Computed values

- Mn3Ti2Sc (space group P4/mmm): DFT (PBEsol) density 6.137 g/cm³, mean distance to the nearest neighbour 2.566 Å, lattice constant a 3.009 Å, lattice constant c 9.127 Å, mean distance from the Mn site to its first shell of neighbours 2.756 Å
- Al3As2Sb (space group Immm): SCAN+rVV10 density of states within about 0.2 eV of the Fermi level 0.305 states/eV per atom
- InNa3Cl6 (space group R3): DFT (PBEsol) (remark: doubtful) hole mass (harmonic mean over directions) 3.628 m_e
- C18H14O2Se2 (space group P-1), (010)-plane biaxial strain: +1.5%, cell clamped out of plane: GW (G0W0@HSE06) calculated smallest direct gap 2.653 eV
- Sc2In3YN6 (space group P3m1): MS2 (remark: doubtful: it includes the strain energy of another functional's geometry) formation energy -0.87 eV per atom
- C4H12Cl2CuN20 (space group P4nc): rVV10 elastic constant C44 8.53 GPa, largest spin moment on one atom 0.637 μB, Poisson's ratio (Hill average) 0.312, longitudinal speed of sound in a polycrystal 4.233 km/s, transverse speed of sound in a polycrystal 2.211 km/s, elastic Debye temperature 340.8 K
- ordered MnIn0.5Ga0.5 (space group P4/mmm): r2SCAN meta-GGA magnetic moment 1.78 μB per atom
- Hf2Ge (space group I4/mcm), under uniaxial strain of +1% in the [001] direction: DFT (PBEsol) volume 18.9 Å³ per atom
- NiCO5 (space group P1), ↑↓↑↓ spin order: rVV10 largest spin moment on one atom 1.150 μB, energy relative to the parallel start 0.675 meV per Ni atom
- W5Nb (space group C2/m): PET-OMAD-S (machine-learned potential) bulk modulus 268 GPa
- BiAgBa (space group P63/mmc): r2SCAN meta-GGA bulk modulus 38 GPa
- CdNa2STe (space group P3m1): DFT-LDA (remark: doubtful: it includes the strain energy of another functional's geometry) formation energy -0.85 eV per atom